Computed values

hybrid DFT (HSE06) predicts that trigonal rubidium hexachloroplumbate in P-3m1, trigonal (cell parameters taken from Cs2PbCl6) has an average distance from each atom to its closest neighbor of 2.754 Å and an avg. NN distance at the Rb site (12 neighbors) of 3.809 Å.

DFT (r2SCAN) gives tetragonal CdZn2BeTe4 in P-42m, tetragonal (cell parameters taken from BeMgZn2Te4) an average distance from each atom to its closest neighbor of 2.564 Å and an avg. NN distance at the Cd site (4 neighbors) of 2.778 Å.

DFT (r2SCAN) predicts that hexagonal CdCaAsH in P63mc, hexagonal (cell parameters taken from CaCdPH) has an average distance from each atom to its closest neighbor of 2.190 Å and an avg. NN distance at the As site (3 neighbors) of 2.605 Å.

DFT (r2SCAN) gives cubic VRhBa2O6 in Fm-3m, cubic (cell parameters taken from Ba2RhTaO6) an average distance from each atom to its closest neighbor of 2.142 Å and an avg. NN distance at the V site (6 neighbors) of 1.938 Å.

DFT (r2SCAN) predicts that tetragonal Zn4Cu3Au in P4/mmm, tetragonal ([100]–[001] shear strain: +3%) has an average distance from each atom to its closest neighbor of 2.557 Å, a minimum first-shell distance around Zn of 2.522 Å and a longest Zn bond length in the first coordination shell of 3.342 Å.

DFT (r2SCAN) predicts that cubic AuCaSrAs in F-43m, cubic (cell parameters taken from SrCaAuSb) has an average distance from each atom to its closest neighbor of 3.335 Å and an avg. NN distance at the As site (8 neighbors) of 3.335 Å.

DFT (r2SCAN) predicts that NaCuHgSnSe4 in I-4 (+2.4% biaxial strain in the (110) plane, other dimensions held) has an average distance from each atom to its closest neighbor of 2.565 Å, a minimum first-shell distance around Hg of 2.738 Å and a longest Hg bond length in the first coordination shell of 2.745 Å.

DFT (PBEsol) gives orthorhombic Ga2Au in Ibam, orthorhombic an average distance from each atom to its closest neighbor of 2.593 Å, a unit cell dimension a of 6.219 Å, a lattice constant b of 6.247 Å, a lattice parameter c of 5.427 Å and an avg. NN distance at the Ga site (5 neighbors) of 2.709 Å.

DFT (r2SCAN) gives orthorhombic In3AlAs2Bi2 in Fmm2, orthorhombic (cell parameters taken from In3AlAs2Sb2) an average distance from each atom to its closest neighbor of 2.594 Å and an avg. NN distance at the Bi site (4 neighbors) of 2.790 Å.

r²SCAN+D3(BJ) predicts that rhombohedral Sn3TeSe5 in R3, rhombohedral (cell parameters taken from Pt3TeSe5) has an average distance from each atom to its closest neighbor of 2.657 Å and an avg. NN distance at the Sn site (6 neighbors) of 2.681 Å.

DFT (r2SCAN) gives Hf2Ga in I4/mmm (on the lattice of Ti2Ga) an average distance from each atom to its closest neighbor of 2.712 Å and an avg. NN distance at the Hf site (14 neighbors) of 2.951 Å.

DFT (PBEsol) gives hexagonal ZnPtZr in P-62m, hexagonal (cell parameters taken from ZrPtAl) an average distance from each atom to its closest neighbor of 2.678 Å and an avg. NN distance at the Zn site (4 neighbors) of 2.614 Å.

DFT (r2SCAN) gives BeCdGe2As4 in I-4 (on the lattice of BeCdSi2As4) an average distance from each atom to its closest neighbor of 2.333 Å and an avg. NN distance at the Ge site (4 neighbors) of 2.415 Å.

hybrid DFT (HSE06) gives rhombohedral TiMgN2 in R-3m, rhombohedral (+3% biaxial strain parallel to (0001), zero out-of-plane strain) an average distance from each atom to its closest neighbor of 2.140 Å, a minimum first-shell distance around Ti of 2.105 Å and a longest Ti bond length in the first coordination shell of 2.105 Å.

hybrid DFT (HSE06) gives rock-salt indium nitride in Fm-3m, cubic ([110]–[001] shear strain: +2.25%) an average distance from each atom to its closest neighbor of 2.319 Å, a minimum first-shell distance around N of 2.319 Å and a longest N bond length in the first coordination shell of 2.319 Å.

DFT (r2SCAN) gives hexagonal Ag2Pt3Ba in P6/mmm, hexagonal (cell parameters taken from BaPt3Cu2) an average distance from each atom to its closest neighbor of 2.696 Å and an avg. NN distance at the Ag site (6 neighbors) of 2.598 Å.

hybrid DFT (HSE06) gives monoclinic Pb3ZnMg2Se3Te3 in Cm, monoclinic (cell parameters taken from Mg2ZnCd3Se3Te3) an average distance from each atom to its closest neighbor of 2.805 Å and an avg. NN distance at the Pb site (4 neighbors) of 3.135 Å.

DFT (r2SCAN) gives Pb2CuAuO4 in P4/mmm (on the lattice of Ba2CuAuO4) an average distance from each atom to its closest neighbor of 2.128 Å and an avg. NN distance at the Pb site (8 neighbors) of 2.743 Å.

DFT (r2SCAN) gives monoclinic ordered Cd0.5Hg0.5S in C2, monoclinic (+2.4% biaxial strain parallel to (010), zero out-of-plane strain) an average distance from each atom to its closest neighbor of 2.439 Å and a longest S bond length in the first coordination shell of 2.832 Å.

hybrid DFT (HSE06) predicts that hexagonal InLuS2 in P63/mmc, hexagonal (cell parameters taken from ScInS2) has an average distance from each atom to its closest neighbor of 2.755 Å and an avg. NN distance at the Lu site (6 neighbors) of 2.644 Å.

DFT (r2SCAN) gives trigonal GaLaSi2 in P-3m1, trigonal (cell parameters taken from LaAlSi2) an average distance from each atom to its closest neighbor of 2.631 Å and an avg. NN distance at the Ga site (4 neighbors) of 2.503 Å.

r²SCAN+rVV10 predicts that SrCa2SiCl2 in Immm (on the lattice of SrPb2SiCl2) has an average distance from each atom to its closest neighbor of 3.037 Å and an avg. NN distance at the Ca site (2 neighbors) of 2.879 Å.

hybrid DFT (HSE06) gives Cd4HgZnS6 in P3m1 (on the lattice of Cd4HgZnSe6) an average distance from each atom to its closest neighbor of 2.604 Å and an avg. NN distance at the S site (4 neighbors) of 2.634 Å.

DFT (r2SCAN) predicts that orthorhombic Pt2ScLa in Amm2, orthorhombic (cell parameters taken from LaYPt2) has an average distance from each atom to its closest neighbor of 2.930 Å and an avg. NN distance at the Sc site (7 neighbors) of 3.023 Å.

DFT (r2SCAN) gives hexagonal TaZrSi in P-62m, hexagonal (cell parameters taken from ZrMoSi) an average distance from each atom to its closest neighbor of 2.639 Å and an avg. NN distance at the Ta site (4 neighbors) of 2.593 Å.

DFT (r2SCAN) predicts that tetragonal Al2LaSb in P4/mmm, tetragonal (cell parameters taken from LaSn2Sb) has an average distance from each atom to its closest neighbor of 3.309 Å and an avg. NN distance at the Al site (12 neighbors) of 3.414 Å.

DFT (PBEsol) gives monoclinic TaSrP2O8 in C2/m, monoclinic (+2% biaxial strain parallel to (001), zero out-of-plane strain) an average distance from each atom to its closest neighbor of 1.667 Å, a minimum first-shell distance around P of 1.511 Å and a longest P bond length in the first coordination shell of 1.572 Å.

DFT (r2SCAN) predicts that AlGa in Cm (remark: doubtful: two programs disagree under PBEsol) has an average distance from each atom to its closest neighbor of 2.538 Å, a unit cell dimension a of 12.02 Å and a lattice parameter c of 7.404 Å.

DFT (r2SCAN) gives orthorhombic CdAuAgMgCa in C2221, orthorhombic (cell parameters taken from CaMgAgAuZn) an average distance from each atom to its closest neighbor of 2.770 Å and an avg. NN distance at the Cd site (8 neighbors) of 2.826 Å.

DFT (r2SCAN) gives Mo5Al in Cmmm (on the lattice of Nb5Al) an average distance from each atom to its closest neighbor of 2.821 Å and an average Mo-site bond length (first coordination sphere) of 3.007 Å.

DFT (r2SCAN) predicts that TiRh5 in Cmmm (+2% uniaxial strain along [001], other dimensions held) has an average distance from each atom to its closest neighbor of 2.682 Å, a minimum first-shell distance around Ti of 2.674 Å and a longest Ti bond length in the first coordination shell of 2.739 Å.

DFT (r2SCAN) predicts that rhombohedral MgSn4S5 in R-3m, rhombohedral (cell parameters taken from Pb4MgS5) has an average distance from each atom to its closest neighbor of 2.892 Å and an avg. NN distance at the Sn site (6 neighbors) of 2.958 Å.